## substitutional Cu on the Rh site at the Σ3 (111)[1$\bar{1}$0] symmetric tilt grain boundary of CsCl-type RhAl, replacing the most tightly squeezed rhodium atom, one solute atom for every 0.61 nm²
r²SCAN results
remark: not checked against measurements; the solute relaxes over 1 Å off that site
ΔE$_{seg}$ from a substitutional site in bulk RhAl (negative = attractive): -0.55 eV